| crystal | symmetry | functional | result | experimental value |
|---|---|---|---|---|
| Y3MgSn2 | Pmc21 | r²SCAN | crystal density 5.33 g/cc; formation energy with respect to competing phases 73 meV per atom; cohesive energy Ec 4.11 eV/atom; density of states at the Fermi level 0.56 per eV per atom | - |
| Ba4Gd3Y5O15 | #6 | r²SCAN | crystal density 6.37 g/cc; formation energy with respect to competing phases 45 meV per atom; cohesive energy Ec 6.51 eV/atom | - |
| TiNbSn2 | #25 | r²SCAN | crystal density 7.74 g/cc; formation energy with respect to competing phases 21 meV per atom; cohesive energy Ec 4.66 eV/atom; density of states at the Fermi level 0.34 per eV per atom | - |
| NiO | P63/mmc | r2SCAN+rVV10 | crystal density 6.88 g/cc; formation energy with respect to competing phases 70 meV per atom; cohesive energy Ec 5.02 eV/atom | NiO (Fm-3m): density = 6.81 g/cm³; NiO (cubic, Fm-3m): cohesive energy = 4.7237 eV per atom (0 K) |
| Lu2HgSiO6 | #15 | r2SCAN+rVV10 | crystal density 8.43 g/cc; formation energy with respect to competing phases 68 meV per atom; cohesive energy Ec 6.14 eV/atom | - |
| NiMnRuO4 | #74 | r2SCAN+U | crystal density 5.89 g/cc; formation energy with respect to competing phases 27 meV per atom | - |
| Ga2HfO3 | #14 | r²SCAN | crystal density 7.51 g/cc; formation energy with respect to competing phases 39 meV per atom; cohesive energy Ec 5.88 eV/atom; density of states at the Fermi level 0.05 per eV per atom | - |
| Ni3SiO5 | #148 | r2SCAN+U | crystal density 4.41 g/cc; formation energy with respect to competing phases 144 meV per atom | - |